{"formula": "an O vacancy in amorphous InGaZnO4 of low density (4.75 g/cm³)", "case": "30 sampled sites that can trap electrons, Fermi level at the conduction band minimum", "xc": "r²SCAN", "remark": "a learned potential made the glass; not checked against measurements", "fraction of sites where charge state 0 has the lowest formation energy [%]": 73, "fraction of sites where charge state +2 has the lowest formation energy [%]": 27}